At the r2SCAN level, YTa2Ru2 intermetallic (space group I4/mmm) shows a plasma frequency ωp of 3.43 eV, an rms band velocity at the Fermi level of 3.89 ×10⁵ m/s, a resistivity–mean free path product (ρλ) of 16.9 ×10⁻¹⁶ Ω m², a smallest principal plasma frequency of 3.39 eV, a maximum Drude plasma frequency of 3.44 eV and a product of resistivity and electron mean free path along the most favourable axis of 16.8 ×10⁻¹⁶ Ω m².